Compound; Symmetry; Method; Remark; Result
In2CdGeP4; I-42m, #121; r²SCAN+rVV10; -; "a-axis lattice thermal conductivity at 300 K (r2SCAN, phonon BTE) 20.23 W m-1 K-1; b-axis κl at T = 300 K obtained by solving the BTE with the r²SCAN functional 20.23 W m-1 K-1; c-axis κ_lat at 300 K from first-principles Boltzmann transport (r²SCAN) 19.31 W m-1 K-1; phonon MFP at 50% of cumulative κL at 300 K from the Boltzmann transport equation with r2SCAN 350.1 nm; isotope-pure κph at T = 300 K, averaged over directions (BTE, r2SCAN) 20.70 W m-1 K-1; four-phonon contribution to the total scattering rate of heat-carrying phonons at 300 K (BTE, r2SCAN) 17.6 %"
Dy3GaTe2; Immm; r2SCAN meta-GGA; "without scattering by electrons; metallic, and in good metals electrons carry most of the heat; the lattice part leaves out scattering by electrons, so may be too high"; "a-axis lattice thermal conductivity at 300 K (r2SCAN, phonon BTE) 10.44 W m-1 K-1; b-axis κl at T = 300 K obtained by solving the BTE with the r²SCAN functional 11.31 W m-1 K-1; c-axis κ_lat at 300 K from first-principles Boltzmann transport (r²SCAN) 9.01 W m-1 K-1; isotope-pure κph at T = 300 K, averaged over directions (BTE, r2SCAN) 10.42 W m-1 K-1; r2SCAN Boltzmann-transport lattice thermal conductivity κl along the best-conducting direction at 300 K 11.31 W m-1 K-1"